## Ga-Zn-O in the amorphous phase (Ga:Zn at. ratio 2:1), Zn atom (bonded to 4 O at 1.88 to 2.20 Å), defect-free, quenched sample 2
HSE06 on r2SCAN geometries results
remark: such values missed their lab check; a learned potential made the glass
⁶⁷Zn quadrupole coupling constant (C_Q): 26.2 MHz

## WCl6 adsorbed on a free monolayer of MoS2, coverage 0.72 per nm², intact
RPBE-D3//r2SCAN+rVV10 results
remark: not checked against measurements
adsorption energy E_ads (negative = exothermic): -0.59 eV

## O vacancy in a sandwich of amorphous Al₂O₃ between TiN(001) electrodes, 2.0 Å from the electrode's outer plane at interface 2, at a site bonded to 2 Al + 1 Ti, 8.6×10¹³ per cm²
LAK results
remark: one site in one model; not checked against measurements
formation energy with EF at the electrode Fermi level, relative to O₂ molecules: 6.05 eV
energy of O uptake by the electrode from this site onto an interior N site, the N relocating towards or into the interface (negative when downhill): 6.62 eV
O scavenging energy with this site's O substituting at an already empty N site in the electrode (negative = energy gain): 1.56 eV
energy to move O from this site to the nearer interface (negative if favorable): 1.37 eV

## single gas-phase pair of neutral Ba and Tl atoms, lowest electronic state found, the interaction energy over the bare nuclei's repulsion
scalar-relativistic r2SCAN results
remark: not checked against measurements
screening function φ(0.4 Å): 0.0577
screening function φ(0.45 Å): 0.0456
screening function φ(0.5 Å): 0.0368
screening function φ(0.6 Å): 0.0246
screening function φ(0.7 Å): 0.0167
screening function φ(0.8 Å): 0.0117

## Σ3 (110) twist grain boundary in rock-salt ZrN
RPBE results
remark: not checked against measurements
excess energy of the grain boundary per unit area: 1.999 J m-2

## loss of the cyclic CH₂CH₂CHCHCH₂CHCHCH ligand from adsorbed Rh(cyclo-CH₂CH₂CHCHCH₂CHCHCH) to the Rh(111) surface, leaving Rh*
rev-vdW-DF2 results
remark: this method missed its lab check; a much lower path may exist; DFT didn't follow the whole path
energy barrier for the surface reaction from the adsorbed initial state: 1.14 eV

## oxygen vacancy in a stack of (010)-oriented monoclinic ZrO₂ between two TiN(001) electrodes, 6.5 Å from the electrode's outer plane at interface 2, in the monoclinic ZrO2, at a site bonded to 3 Zr, 9.2×10¹³ per cm²
hybrid DFT (HSE06) results
remark: one site in one model
formal charge state of the defect at the electrode's EF: 0.00 e
number of electrons the electrode gains from the defect, from Bader analysis: -0.01
shortest cross-vacancy Zr-Zr distance: 3.34 Å

## clean Ru(0001) surface, surface Ru atom (bonded to H and 9 Ru, and to N of the adsorbate; 0.1 Å above the adsorbate-free surface's top heavy atom) beside the adsorbed product of the step NH3 → NH2* + H* (NH3 dissociates at a bond to H), coverage 0.99 per nm²
r2SCAN on r2SCAN+rVV10 geometries results
remark: the product may have lower forms
Bader effective charge of ruthenium in the ground state: 0.21 e
QTAIM charge of Ru in the presence of the core hole, including the hole's charge: -0.09 e